r2SCAN+rVV10 with HSE06 band edges + a hydrogenic model with r2SCAN's band mass predicts that a Nb-on-Mo substitution in 2H-MoSe2 (under the most favourable growth conditions for the dopant, Δμ_Nb = -1.6 eV and Δμ_Mo = -0.85 eV relative to the elemental phases) (remark: not checked against measurements) has a defect formation energy at the valence band maximum (q = 0) of 0.28 eV.
r2SCAN with HSE06 band edges gives interstitial C in alpha-AlF3 (space group R-3c) (remark: a lower state may be missing; the guest may have taken a host atom's site; an unsure finite-size correction; the host's gap may be too narrow) a trap level Et − Ev (2+/4+) of 2.52 eV and a trap depth Ec − Et (2+/4+) of 7.99 eV.
r2SCAN meta-GGA gives a Be-on-Al substitution in ScAl7N8 (scandium aluminum nitride) (space group Cm) (atomically ordered alloy, substitution at the 2a Wyckoff site, 4 neighbouring N atoms, average site–N distance 1.91 Å) a closest beryllium–nitrogen distance, charge state +1 of 1.76 Å, a Δr(Be) from the lattice site, q = +1 of 0.35 Å, a closest beryllium–nitrogen distance, charge state 0 of 1.69 Å and a Δr(Be) from the lattice site, q = 0 of 0.57 Å.
r2SCAN meta-GGA gives a C-on-O substitution in monoclinic HfO2 (space group P2_1/c) (charge +4, on the O site with 3 Hf at 2.04 to 2.14 Å, atom: O with 1 C at 1.31 Å and 3 Hf at 2.22 to 2.59 Å, 1.3 Å from the defect) a ground-state Bader charge of O of -1.30 e and a Δq_Bader(O) relative to the pristine bulk of -0.01 e.